compound, symmetry, theory, result
CH5S, "Cc, no. 9", r2SCAN+rVV10, interband ε2 at 0.5 eV 0.02; interband ε2 at 0.75 eV 0.01; interband ε2 at 1 eV 0.00; interband ε2 at 1.25 eV 0.00; interband ε2 at 1.5 eV 0.00; interband ε2 at 2 eV 0.00
ZrTa2Nb6, C2/m, r2SCAN, interband ε2 at 3 eV 18; interband ε2 at 5 eV 20
Ba2Pt4CuGe3, "P-4m2, no. 115", r2SCAN, interband ε2 at 0.5 eV 68; interband ε2 at 0.75 eV 37; interband ε2 at 1 eV 20; interband ε2 at 1.25 eV 18; interband ε2 at 1.5 eV 18; interband ε2 at 2 eV 11
YNi3Be2, P6/mmm, r2SCAN, interband ε2 at 3 eV 8.3; interband ε2 at 5 eV 5.7
LiCa2Si3, "Pnnm, no. 58", r2SCAN, interband ε2 at 0.5 eV 7.7; interband ε2 at 0.75 eV 3.5; interband ε2 at 1 eV 2.9; interband ε2 at 1.25 eV 6.3; interband ε2 at 1.5 eV 11; interband ε2 at 2 eV 13
V3Ru4Ge, "Pmmm, no. 47", r2SCAN, interband ε2 at 0.5 eV 60; interband ε2 at 0.75 eV 36; interband ε2 at 1 eV 33; interband ε2 at 1.25 eV 30; interband ε2 at 1.5 eV 34; interband ε2 at 2 eV 35
Ba2CuSb3, Fmmm, r2SCAN+rVV10, interband ε2 at 3 eV 9.1; interband ε2 at 5 eV 6.7
V5B2As, I4/mcm, r2SCAN, interband ε2 at 3 eV 15; interband ε2 at 5 eV 11
LaScRhSi2, "I-4m2, no. 119", r2SCAN, interband ε2 at 3 eV 15; interband ε2 at 5 eV 9.3
Ba2ZnN, Pnma, r2SCAN+rVV10, interband ε2 at 3 eV 4.9; interband ε2 at 5 eV 5.8
TiMo3, P21/m, r2SCAN, interband ε2 at 0.5 eV 108; interband ε2 at 0.75 eV 56; interband ε2 at 1 eV 57; interband ε2 at 1.25 eV 49; interband ε2 at 1.5 eV 38; interband ε2 at 2 eV 30
NbRhAs2, "Pnma, no. 62", r2SCAN, interband ε2 at 0.5 eV 62; interband ε2 at 0.75 eV 40; interband ε2 at 1 eV 31; interband ε2 at 1.25 eV 20; interband ε2 at 1.5 eV 18; interband ε2 at 2 eV 18
CuNb4Se8, "C2/m, no. 12", r2SCAN+rVV10, interband ε2 at 0.5 eV 23; interband ε2 at 0.75 eV 9.5; interband ε2 at 1 eV 4.2; interband ε2 at 1.25 eV 2.1; interband ε2 at 1.5 eV 2.0; interband ε2 at 2 eV 5.4
MnCo2Zn2, R-3m, r2SCAN, interband ε2 at 3 eV 13; interband ε2 at 5 eV 6.8
Y8P3NTe4, "R-3m, no. 166", r2SCAN, interband ε2 at 0.5 eV 8.9; interband ε2 at 0.75 eV 8.0; interband ε2 at 1 eV 7.9; interband ε2 at 1.25 eV 4.4; interband ε2 at 1.5 eV 3.9; interband ε2 at 2 eV 6.1
Zr2SeS2, C2/c, r2SCAN, interband ε2 at 3 eV 5.6; interband ε2 at 5 eV 7.1
V4AuGeN2, "P-6m2, no. 187", r2SCAN, interband ε2 at 0.5 eV 73; interband ε2 at 0.75 eV 58; interband ε2 at 1 eV 50; interband ε2 at 1.25 eV 49; interband ε2 at 1.5 eV 35; interband ε2 at 2 eV 24
La2Co2Cl, "P-6m2, no. 187", r2SCAN, interband ε2 at 0.5 eV 28; interband ε2 at 0.75 eV 20; interband ε2 at 1 eV 19; interband ε2 at 1.25 eV 17; interband ε2 at 1.5 eV 16; interband ε2 at 2 eV 18
SrNi3Au2, "P6/mmm, no. 191", r2SCAN, interband ε2 at 3 eV 10; interband ε2 at 5 eV 3.9
CaIr2GeSi, "I4mm, no. 107", r2SCAN, interband ε2 at 0.5 eV 11; interband ε2 at 0.75 eV 13; interband ε2 at 1 eV 19; interband ε2 at 1.25 eV 18; interband ε2 at 1.5 eV 14; interband ε2 at 2 eV 14
UTc2Cu, P4/mmm, r2SCAN, interband ε2 at 0.5 eV 54; interband ε2 at 0.75 eV 70; interband ε2 at 1 eV 62; interband ε2 at 1.25 eV 48; interband ε2 at 1.5 eV 47; interband ε2 at 2 eV 34
Cu2AgAu2Ga2, "C2/m, no. 12", r2SCAN, interband ε2 at 3 eV 9.7; interband ε2 at 5 eV 5.5
Sr3Zn3In2, Cmcm, r2SCAN, interband ε2 at 3 eV 11; interband ε2 at 5 eV 3.7
Sr2CaCu9, "R-3m, no. 166", r2SCAN, interband ε2 at 0.5 eV 102; interband ε2 at 0.75 eV 68; interband ε2 at 1 eV 38; interband ε2 at 1.25 eV 21; interband ε2 at 1.5 eV 19; interband ε2 at 2 eV 9.0
SbTe3, "Pmmm, no. 47", r2SCAN+rVV10, interband ε2 at 0.5 eV 151; interband ε2 at 0.75 eV 51; interband ε2 at 1 eV 37; interband ε2 at 1.25 eV 32; interband ε2 at 1.5 eV 29; interband ε2 at 2 eV 10
Sr5Mg4In, "P4/mmm, no. 123", r2SCAN, interband ε2 at 0.5 eV 56; interband ε2 at 0.75 eV 19; interband ε2 at 1 eV 13; interband ε2 at 1.25 eV 13; interband ε2 at 1.5 eV 11; interband ε2 at 2 eV 13
Mg5Pd4In, P4/mmm, r2SCAN, interband ε2 at 3 eV 7.6; interband ε2 at 5 eV 3.7
Ti2Ni3Al, P4/mmm, r2SCAN, interband ε2 at 3 eV 18; interband ε2 at 5 eV 8.3
NiPd3Sn2, "Ibam, no. 72", r2SCAN, interband ε2 at 3 eV 11; interband ε2 at 5 eV 6.4
CaSn, Cmcm, r2SCAN, interband ε2 at 3 eV 12; interband ε2 at 5 eV 6.4
La3Ni7Ga2, "R-3m, no. 166", r2SCAN, interband ε2 at 3 eV 15; interband ε2 at 5 eV 8.3
BaYBr4, "C2/c, no. 15", r2SCAN+rVV10, interband ε2 at 3 eV 0.30; interband ε2 at 5 eV 0.08